* hydroxylated α-Al₂O₃(0001) (15.3 bridging OH/nm²), intact adsorbed GaMe, surface coverage 0.73 nm⁻²: r2SCAN on r2SCAN+rVV10 geometries ΔVL on adsorption with respect to the adsorbate-free substrate 0.52 eV
* pristine p(2×2)-reconstructed Si(100) with buckled dimers, reacted SiMeCl3 (split into CH3Cl2Si (on Si) and Cl (on Si)), surface coverage 0.85 nm⁻²: r2SCAN on r2SCAN+rVV10 geometries (remark: other products may be lower) ΔVL on adsorption with respect to the adsorbate-free substrate -0.12 eV
* OH-terminated MgO(111) with a bridging OH density of 13.1 nm⁻², reacted HCl (split into Cl (with no bond to the surface) and H (on O)), surface coverage 1.09 nm⁻²: r2SCAN on r2SCAN+rVV10 geometries (remark: other products may be lower) ΔVL on adsorption with respect to the adsorbate-free substrate 2.34 eV
* OH-terminated m-HfO₂(1̄11) (terminal OH: 2.3 nm⁻², bridging OH: 2.3 nm⁻²), adsorbed product of the step O-H* + Hf(NEt2)4 → O-Hf(NEt2)3* + HNEt2, surface coverage 0.76 nm⁻²: r2SCAN on r2SCAN+rVV10 geometries (remark: the product may have lower forms) ΔVL on adsorption with respect to the adsorbate-free substrate -0.68 eV
* dried amorphous SiO2, with strained, exposed Si and 1.4 free OH per nm², intact adsorbed acetic acid, coverage 0.69 per nm²: r2SCAN on r2SCAN+rVV10 geometries (remark: one small patch, and a learned potential made the glass; the surface is metastable, as it has a lower form; at best metastable, as a reacted form is lower) ΔVL on adsorption with respect to the adsorbate-free substrate -0.86 eV
* amorphous InGaZnO₄ with 6.9 OH groups/nm², intact adsorbed SiH2I2, surface coverage 0.86 nm⁻²: r2SCAN on r2SCAN+rVV10 geometries (remark: one small patch, and a learned potential made the glass; the surface is metastable, as it has a lower form; at best metastable, as a reacted form is lower) ΔVL on adsorption with respect to the adsorbate-free substrate 0.38 eV
* AlN(10-10), with one OH on each top Al and one H on each top N, adsorbed product of the step O-H* + MoO2Cl2 → O-MoO2Cl* + HCl, coverage 1.08 per nm²: r2SCAN on r2SCAN+rVV10 geometries (remark: the surface is metastable, as it has a lower form; the product may have lower forms) ΔVL on adsorption with respect to the adsorbate-free substrate 0.96 eV
* bare wurtzite ZnO(101̄0) surface, adsorbed product of the step Hf(NEtMe)4 → Hf(NEtMe)3* + NEtMe*, surface coverage 0.75 nm⁻²: r2SCAN on r2SCAN+rVV10 geometries (remark: the product may have lower forms) ΔVL on adsorption with respect to the adsorbate-free substrate -0.94 eV
* amorphous Si3N4 with 4.3 NH2 and 4.3 NH per nm², intact adsorbed Zr(NMe2)4, coverage 0.86 per nm²: r2SCAN on r2SCAN+rVV10 geometries (remark: one small patch, and a learned potential made the glass; the surface is metastable, as it has a lower form; partly dissociated, with a bond stretched by over 18%; a bond of the surface opens) ΔVL on adsorption with respect to the adsorbate-free substrate -0.10 eV
* (100)-oriented Si₀.₅Ge₀.₅ with a bare surface (tilted dimers, p(2×2) superstructure), reacted SiH2I2 (split into H2ISi (on Ge and Si) and I (on Si)), surface coverage 0.82 nm⁻²: r2SCAN on r2SCAN+rVV10 geometries (remark: one random arrangement of the alloy; other products may be lower) ΔVL on adsorption with respect to the adsorbate-free substrate -0.36 eV
* bare, unpassivated (110) InP, intact adsorbed MeOH, surface coverage 0.68 nm⁻²: r2SCAN on r2SCAN+rVV10 geometries ΔVL on adsorption with respect to the adsorbate-free substrate -0.39 eV
* 4H-SiC(0001), with one OH on each top Si atom, intact adsorbed HfF4, coverage 1.02 per nm²: r2SCAN on r2SCAN+rVV10 geometries (remark: an idealized termination) ΔVL on adsorption with respect to the adsorbate-free substrate 1.67 eV